- Rb3Na2AuSb2 [No. 166]: r²SCAN ΔEf -0.59 eV atom⁻¹
- Sr2Ca2Si3GeN4 [Pm]: DFT-LDA (remark: doubtful: it includes the strain energy of another functional's geometry) ΔEf -0.97 eV atom⁻¹